First-principles data

With rev-vdW-DF2, we obtain for the surface step CHCHCCHCCHCH* → CHCHCCHC* + C2H2* on aluminum/copper-terminated η2-CuAl(001), cell axes b < c < a a C-C distance in the transition state (breaking bond) of 2.32 Å, a magnitude of the transition state's imaginary frequency (rigid slab) of 238 cm-1, a net Bader charge on the adsorbate in the transition state of -3.82 e and a zero-point correction to the forward barrier of -0.10 eV.